DFT results

Calculations on NiIr2Pd [R-3m] with r²SCAN yield a real part ε1 of the complex permittivity for 633 nm light of -24 and an imaginary part of the dielectric constant at a wavelength of 633 nm of 23.

With r²SCAN, we obtain for TiIr3Zn2 [Cmmm] a Drude plasma energy ħΩ_p of 4.68 eV, a root mean square (RMS) electron velocity on the Fermi surface of 8.03 ×10⁵ m/s, an interconnect figure of merit ρλ of 18.5 ×10⁻¹⁶ Ω m², a lowest plasma frequency ωp of 4.34 eV, a plasma frequency along the direction where it is highest of 5.03 eV and a ρλ along the most favorable axis of 16.3 ×10⁻¹⁶ Ω m².

With r²SCAN, we obtain for LaVO2(IO3)4·H2O [#4] a mean Bader atomic volume of lanthanum of 17.9 Å3, a mean Bader atomic volume of vanadium of 6.6 Å3, a mean Bader atomic volume of hydrogen of 1.5 Å3, a mean Bader atomic volume of iodine of 17.1 Å3 and a mean Bader atomic volume of oxygen of 15.2 Å3.

Calculations on potassium dithionate [#150] with r²SCAN yield a B0 of 15 GPa.

Calculations on Ca2Au3Zn [#8] with r²SCAN yield an ε2 at 3 eV excluding the intraband (Drude) term of 6.8 and an ε2 at 5 eV excluding the intraband (Drude) term of 5.5.

Calculations on NaBiNiO4 [#74] with r2SCAN+U yield a conduction-band density-of-states effective mass of 0.53 mₑ, an effective DOS Nc (T = 300 K) of 9.6e+18 per cm³, a CB1–CB2 separation within the CBM spin channel of 1.04 eV, a hole mass of 2.4 mₑ, a valence band DOS mass of 7.7 mₑ and a valence band effective density of states Nv at 300 K of 5.3e+20 per cm³.

With r²SCAN, we obtain for CuAu4 [#12] a computed band gap with SOC of 0.00 eV.

With r2SCAN+rVV10, we obtain for K2ZnSnSe4 [#121] a minimum zinc–selenium bond distance d_min of 2.51 Å, a minimum tin–selenium bond distance d_min of 2.55 Å and a first-neighbor distance r(K–K) of 3.33 Å.

With r2SCAN+rVV10, we obtain for C20H30N4O10 [#2] a C 2p orbital occupancy per atom of 2.6, a normalized first moment of the occupied C 2p projected density of states about the VBM of -5.08 eV, a H 1s orbital occupancy per atom of 0.6, a normalized first moment of the occupied H 1s projected density of states about the VBM of -5.19 eV, an O 2p orbital occupancy per atom of 4.7 and a normalized first moment of the occupied O 2p projected density of states about the VBM of -3.42 eV.

With HSE, we obtain for Sr3AsN [Imma] a computed electronic band gap of 1.48 eV.

Calculations on BiNiV2O8 [P-3m1] with r2SCAN+U yield an electric field gradient Vzz at Bi of -24.6 ×10²¹ V/m², a ηQ(Bi) of 0.00, an unsigned quadrupole coupling constant (QCC) of Bi of 251 MHz, a highest zero-field quadrupole resonance frequency of the Bi nuclei of 41.9 MHz, an electric field gradient Vzz at Ni of 1.43 ×10²¹ V/m² and a ηQ(Ni) of 0.00.

Calculations on TbBiCl6 [#5] with r2SCAN+rVV10 (remark: 4f levels left out) yield an energy above the convex hull of 37 meV/atom, a volumetric mass density of 3.95 g/cm³ and a formation enthalpy with spin-orbit coupling of -1.891 eV per atom.

Calculations on beta-LiUO2(AsO4) [#2] with r²SCAN yield a 24 component of the elastic stiffness tensor in Voigt notation of -11.3 GPa, a 25 component of the elastic stiffness tensor in Voigt notation of -0.1 GPa, a 26 component of the elastic stiffness tensor in Voigt notation of -5.0 GPa, a 34 component of the elastic stiffness tensor in Voigt notation of -6.8 GPa, a 35 component of the elastic stiffness tensor in Voigt notation of -12.5 GPa and a 36 component of the elastic stiffness tensor in Voigt notation of -11.0 GPa.

Calculations on Ta4GeB [#124] with r²SCAN yield an ε2 at 3 eV excluding the intraband (Drude) term of 18 and an ε2 at 5 eV excluding the intraband (Drude) term of 11.

With r2SCAN+rVV10, we obtain for lanthanum sesquichloride [#12] a mean Bader atomic volume of lanthanum of 29.8 Å3 and a mean Bader atomic volume of chlorine of 31.0 Å3.

With r²SCAN, we obtain for YbBe2H6 [#2] a mean Bader atomic volume of ytterbium of 16.3 Å3, a mean Bader atomic volume of beryllium of 2.1 Å3 and a mean Bader atomic volume of hydrogen of 10.7 Å3.

Calculations on VRhP [#62] with r²SCAN yield an average partial charge on vanadium by Bader partitioning of 1.20 e, an average partial charge on rhodium by Bader partitioning of -0.50 e and an average partial charge on phosphorus by Bader partitioning of -0.70 e.

With r2SCAN+rVV10, we obtain for Sr2BiS4 [#55] an ε2 at 3 eV excluding the intraband (Drude) term of 1.2 and an ε2 at 5 eV excluding the intraband (Drude) term of 8.9.

With r2SCAN+SOC, we obtain for Cs2CdSnO4 [#82] a hole-band spin splitting of 0.00 meV and a conduction-band spin splitting of 0.00 meV.

Calculations on Gd2VO4(AsO4) [#119] with HSE yield a computed electronic band gap of 5.05 eV.

With r2SCAN+rVV10, we obtain for BaSb [#187] a V/N of 42.7 Å3/atom.

With r²SCAN, we obtain for Hf2Ti3Si4 [#14] a Hf 5d orbital occupancy per atom of 3.2, a centroid of the occupied Hf 5d PDOS (EF = 0) of -2.36 eV, a Ti 3d orbital occupancy per atom of 3.0, a centroid of the occupied Ti 3d PDOS (EF = 0) of -1.60 eV, a Si 3p orbital occupancy per atom of 3.0 and a centroid of the occupied Si 3p PDOS (EF = 0) of -3.21 eV.

With r2SCAN+rVV10, we obtain for C8H10MnN12 [#2] an effective electron mass at 3° to the [111] direction of 1.2 mₑ, an electron effective mass at 6° from the a axis of 2.1 mₑ and an effective electron mass at 24° to the [01−1] direction of 11 mₑ.

Calculations on Mg2ZnWN4 [#121] with r²SCAN yield an average partial charge on magnesium by Bader partitioning of 1.70 e, an average partial charge on zinc by Bader partitioning of 1.12 e, an average partial charge on tungsten by Bader partitioning of 2.47 e and an average partial charge on nitrogen by Bader partitioning of -1.75 e.